| formula | system | functional | remark | result |
|---|---|---|---|---|
| bare MgO(100) | N atom (bonded to 2 C and Sn, and to Mg of the surface; one of 3 alike) of intact adsorbed Sn(NMe2)4, coverage 0.71 per nm² | r²SCAN on r²SCAN+rVV10 geometries | - | atoms-in-molecules (AIM) charge on N in the ground state -1.25 e; Bader charge on N in the core-hole state, including the charge of the hole -1.21 e; adsorbate Bader electron gain in the core-hole state (overstates charge transfer) 0.16; range of initial-state N 1s core-level shifts among like atoms (max − min) 0.17 eV |
| pristine (001) facet of m-HfO₂ | N atom (bonded to 2 C and Si) of intact adsorbed SiMe2(NMe2)2, surface coverage 0.95 nm⁻² | r²SCAN on r²SCAN+rVV10 geometries | the surface is metastable, as it has a lower form; a bond of the surface opens | atoms-in-molecules (AIM) charge on N in the ground state -1.59 e; Bader charge on N in the core-hole state, including the charge of the hole -1.33 e; adsorbate Bader electron gain in the core-hole state (overstates charge transfer) 0.10 |
| amorphous InGaZnO4 with 6.9 OH per nm² | N atom (in C12H29N3Ta; bonded to C and Ta) of the adsorbed product of the step O-H* + Ta(NtBu)(NEt2)3 → O-Ta(NtBu)(NEt2)2* + HNEt2, coverage 0.86 per nm² | r²SCAN on r²SCAN+rVV10 geometries | one small patch, and a learned potential made the glass; the surface is metastable, as it has a lower form; the product may have lower forms | atoms-in-molecules (AIM) charge on N in the ground state -1.24 e; Bader charge on N in the core-hole state, including the charge of the hole -1.12 e; adsorbate Bader electron gain in the core-hole state (overstates charge transfer) 0.24 |
| clean Cu(100) | N atom (in C6H18N3Ti; bonded to 2 C and Ti; one of 2 alike) of the adsorbed product of the step Ti(NMe2)4 → Ti(NMe2)3* + NMe2*, surface coverage 0.99 nm⁻² | r²SCAN on r²SCAN+rVV10 geometries | the product may have lower forms | atoms-in-molecules (AIM) charge on N in the ground state -1.26 e; Bader charge on N in the core-hole state, including the charge of the hole -1.20 e; adsorbate Bader electron gain in the core-hole state (overstates charge transfer) 0.71; range of initial-state N 1s core-level shifts among like atoms (max − min) 0.22 eV |
| bare TiN(100) | N atom (in C2H6N; bonded to 2 C, and to 2 Ti of the surface) of the adsorbed product of the step Hf(NMe2)3* → Hf(NMe2)2* + NMe2* (earlier: Hf(NMe2)4 dissociates at its bond to NMe2), coverage 0.86 per nm² | r²SCAN on r²SCAN+rVV10 geometries | the program warned about the relaxation's electronic state; the product may have lower forms | atoms-in-molecules (AIM) charge on N in the ground state -1.24 e; Bader charge on N in the core-hole state, including the charge of the hole -1.20 e; adsorbate Bader electron gain in the core-hole state (overstates charge transfer) 0.63 |
| bare β-Si3N4(0001) | surface N atom (bonded to 2 Si, and to Ta of the adsorbate; 0.2 Å below the adsorbate-free surface's top heavy atom) beside intact adsorbed TaCl5, coverage 0.67 per nm² | r²SCAN on r²SCAN+rVV10 geometries | the surface is metastable, as it has a lower form; partly dissociated, with a bond stretched by over 18% | atoms-in-molecules (AIM) charge on N in the ground state -1.93 e |
| bare AlN(10-10) | surface N atom (bonded to 3 Al, and to Ta of the adsorbate; 0.1 Å above the adsorbate-free surface's top heavy atom; one of 2 alike) beside intact adsorbed TaCl5, coverage 1.08 per nm² | r²SCAN on r²SCAN+rVV10 geometries | partly dissociated, with a bond stretched by over 18%; at best metastable, as a reacted form is lower | atoms-in-molecules (AIM) charge on N in the ground state -2.04 e; Bader charge on N in the core-hole state, including the charge of the hole -1.61 e |
| adsorbate-free (100) surface of Si₀.₅Ge₀.₅ with p(2×2)-ordered tilted dimers | N atom (bonded to 2 H and N) of intact adsorbed N2H4, surface coverage 0.82 nm⁻² | r²SCAN on r²SCAN+rVV10 geometries | one random arrangement of the alloy | atoms-in-molecules (AIM) charge on N in the ground state -0.74 e |
| clean Ta(110) | N atom (in H3N2; bonded to 2 H and N, and to Ta of the surface) of the adsorbed product of the step N2H4 → NHNH2* + H* (N2H4 dissociates at a bond to H), surface coverage 0.81 nm⁻² | r²SCAN on r²SCAN+rVV10 geometries | the product may have lower forms | atoms-in-molecules (AIM) charge on N in the ground state -0.92 e; Bader charge on N in the core-hole state, including the charge of the hole -1.06 e; adsorbate Bader electron gain in the core-hole state (overstates charge transfer) 0.61 |
| bare GaN (101̄0) substrate | surface N atom (bonded to 4 Ga; 0.1 Å below the adsorbate-free surface's top heavy atom) beside reacted NF3 (split into N2 (with N from the slab, on Ga) and 3 × F (on Ga)), surface coverage 1.01 nm⁻² | r²SCAN on r²SCAN+rVV10 geometries | other products may be lower | atoms-in-molecules (AIM) charge on N in the ground state -1.61 e; Bader charge on N in the core-hole state, including the charge of the hole -1.33 e |